a model fitted to full electron-phonon transport (PBEsol, on bands fitted to HSE06's) gives CdZn3Se4 [P63mc] (carriers: electrons) a peak directionally averaged thermoelectric power factor for electrons, predicted by a model fit to full matrix elements of 5.7 μW/(cm K²).
a model fitted to full electron-phonon transport (PBEsol, on bands fitted to HSE06's, with spin-orbit coupling) predicts that CuAlTeSe [I2_12_12_1] (carriers: electrons) has a peak directionally averaged thermoelectric power factor for electrons, predicted by a model fit to full matrix elements of 13 μW/(cm K²).
a model fitted to full electron-phonon transport (PBEsol, on bands fitted to HSE06's, with spin-orbit coupling) gives TiO2 [Pmmn] (carriers: both) a peak directionally averaged thermoelectric power factor for electrons, predicted by a model fit to full matrix elements of 14 μW/(cm K²).
a model fitted to full electron-phonon transport (PBEsol, on bands fitted to HSE06's) predicts that CdIn2SiP4 [I-42m] (carriers: electrons) has a peak directionally averaged thermoelectric power factor for electrons, predicted by a model fit to full matrix elements of 12 μW/(cm K²).